Calculated properties

Calculations on La15CuO24 (space group C2, #5) with HSEsol yield a magnetization M of 0.00 μB per atom.